DFT results

According to r2SCAN, Ge5C7 (#8) (-2.4% biaxial strain in the (001) plane) (remark: doubtful) has an energy relative to the unstrained cell of 14.61 meV/atom.

At the r2SCAN level, Mg2C3 (Pnnm) (+2% biaxial strain in the (001) plane, other dimensions held) shows an energy relative to the unstrained cell of 7.612 meV/atom and a mean in-plane stress, positive in tension of 4.811 GPa.

According to PBEsol, Sc2ZnSb4 (#115) (-0.8% biaxial strain in the (001) plane) (remark: doubtful) has an energy relative to the unstrained cell of 1.059 meV/atom.

According to r2SCAN, LaCoO3 (R-3c) (+1% biaxial strain in the (0001) plane) has an energy relative to the unstrained cell of 2.323 meV/atom and a mean in-plane stress, positive in tension of 3.595 GPa.

According to MACE-MPA-0 (machine-learned potential), Zr5Cu3 (P4/mmm) (+0.5% biaxial strain in the (001) plane) has an energy relative to the unstrained cell of 0.272 meV/atom and a mean in-plane stress, positive in tension of 0.465 GPa.

According to r2SCAN, Y3ScO6 (#148) (+4.5% uniaxial strain along [0001], other dimensions held) has an energy relative to the unstrained cell of 17.16 meV/atom and a uniaxial stress, positive in tension of 8.826 GPa.

According to PET-MAD-S 1.6+D3(BJ) (machine-learned potential), KRb3Li4Te4 (#107) (-0.5% biaxial strain in the (001) plane) has an energy relative to the unstrained cell of 0.166 meV/atom and a mean in-plane stress, positive in tension of -0.178 GPa.

According to PBEsol, orthorhombic potassium aluminate (+1.6% biaxial strain in the (001) plane, other dimensions held) has an energy relative to the unstrained cell of 3.137 meV/atom and a mean in-plane stress, positive in tension of 2.149 GPa.

According to r2SCAN, Cd2Zr3O8 (C2/m) (+1.5% biaxial strain in the (010) plane) has an energy relative to the unstrained cell of 4.128 meV/atom and a mean in-plane stress, positive in tension of 3.279 GPa.

At the MACE-MPA-0 (machine-learned potential) level, LiCrO2 (C2/m) (-0.75% biaxial strain in the (001) plane) (remark: doubtful) shows an energy relative to the unstrained cell of 1.185 meV/atom and a mean in-plane stress, positive in tension of -2.789 GPa.

At the PET-OMAD-S (machine-learned potential) level, Ge6S3Se2Te (Cm) (-1.2% biaxial strain in the (001) plane) shows an energy relative to the unstrained cell of 2.127 meV/atom and a mean in-plane stress, positive in tension of -1.260 GPa.

According to PBEsol, rhombohedral perovskite BiAlO3 (+1% biaxial strain in the (11-20) plane) has an energy relative to the unstrained cell of 1.567 meV/atom and a mean in-plane stress, positive in tension of 2.612 GPa.

At the PET-OMat-S (machine-learned potential) level, BeCdHgSe3 (#156) (+1% biaxial strain in the (0001) plane) shows an energy relative to the unstrained cell of 1.228 meV/atom and a mean in-plane stress, positive in tension of 0.747 GPa.

At the Stillinger-Weber (force field) level, Zn7HgSe7Te (#156) (-1% uniaxial strain along [0001]) shows an energy relative to the unstrained cell of 0.582 meV/atom and a uniaxial stress, positive in tension of -0.768 GPa.

According to r2SCAN, KLaSn2O6 (#121) (+1% biaxial strain in the (001) plane) has an energy relative to the unstrained cell of 2.125 meV/atom and a mean in-plane stress, positive in tension of 2.824 GPa.

According to PET-OMat-S (machine-learned potential), Cr3FeCo4 (#139) (+3% biaxial strain in the (001) plane, other dimensions held) has an energy relative to the unstrained cell of 22.37 meV/atom and a mean in-plane stress, positive in tension of 10.53 GPa.

According to r2SCAN, GaAlBi2 (#25) (-1.5% biaxial strain in the (001) plane) (remark: doubtful) has an energy relative to the unstrained cell of 3.087 meV/atom.

At the PET-MAD-S 1.6 (machine-learned potential) level, RaAs2O6 (P-31m) (+0.8% uniaxial strain along [1-100]) shows an energy relative to the unstrained cell of 0.469 meV/atom and a uniaxial stress, positive in tension of 1.361 GPa.

According to SevenNet-0 (machine-learned potential), TiPdAu6 (#12) (+2% uniaxial strain along [100]) has an energy relative to the unstrained cell of 0.957 meV/atom and a uniaxial stress, positive in tension of 0.873 GPa.

According to PET-OMat-S (machine-learned potential), Ag2Li2TiS4 (#121) (+2% uniaxial strain along [001], other dimensions held) has an energy relative to the unstrained cell of 1.319 meV/atom and a uniaxial stress, positive in tension of 0.979 GPa.

At the SevenNet-l3i5+D3(BJ) (machine-learned potential) level, YOI (yttrium oxyiodide) (#166) (+1.2% biaxial strain in the (0001) plane) shows an energy relative to the unstrained cell of 2.512 meV/atom and a mean in-plane stress, positive in tension of 1.415 GPa.

According to PET-MAD-S 1.6 (machine-learned potential), Si2GeC3 (#8) (+0.8% biaxial strain in the (100) plane) has an energy relative to the unstrained cell of 2.385 meV/atom and a mean in-plane stress, positive in tension of 4.257 GPa.

At the AM05 level, InBr (indium(I) bromide) (#63) (-4.5% biaxial strain in the (010) plane, other dimensions held) shows an energy relative to the unstrained cell of 20.30 meV/atom and a mean in-plane stress, positive in tension of -2.541 GPa.

At the PBEsol level, Cu2HgSnS3Te (Cm) (+3.6% shear strain between [001] and [010]) shows an energy relative to the unstrained cell of 2.263 meV/atom and a shear stress of 0.883 GPa.

At the r2SCAN+SOC level, ZnPo (zinc polonide) (#186) (+3% biaxial strain in the (0001) plane) shows an energy relative to the unstrained cell of 13.32 meV/atom and a mean in-plane stress, positive in tension of 2.114 GPa.

According to MACE-MPA-0 (machine-learned potential), CrSi (P213) (-1.5% uniaxial strain along [110]) has an energy relative to the unstrained cell of 2.288 meV/atom and a uniaxial stress, positive in tension of -3.837 GPa.

According to MACE-MPA-0 (machine-learned potential), V2Cr2C3 (#12) (+1% biaxial strain in the (001) plane) has an energy relative to the unstrained cell of 3.183 meV/atom and a mean in-plane stress, positive in tension of 5.281 GPa.

According to PET-MAD-S 1.6 (machine-learned potential), NaCl-type indium monotelluride (-2% uniaxial strain along [110]) has an energy relative to the unstrained cell of 1.421 meV/atom and a uniaxial stress, positive in tension of -0.775 GPa.

At the PET-OMat-S (machine-learned potential) level, NdNiAl2 (#63) (-1% uniaxial strain along [001]) shows an energy relative to the unstrained cell of 0.545 meV/atom and a uniaxial stress, positive in tension of -0.909 GPa.

According to rigid-ion Morse (force field), SnSi3O8 (#71) (-2.25% uniaxial strain along [100], other dimensions held) has an energy relative to the unstrained cell of 8.537 meV/atom and a uniaxial stress, positive in tension of -13.60 GPa.

According to PET-OMAD-S (machine-learned potential), Hg2Be2SeTe3 (#156) (+2.4% biaxial strain in the (10-10) plane, other dimensions held) has an energy relative to the unstrained cell of 11.22 meV/atom and a mean in-plane stress, positive in tension of 2.672 GPa.

According to SevenNet-l3i5 (machine-learned potential), SrCu2GeS4 (#154) (+4.5% uniaxial strain along [11-20], other dimensions held) has an energy relative to the unstrained cell of 10.26 meV/atom and a uniaxial stress, positive in tension of 3.294 GPa.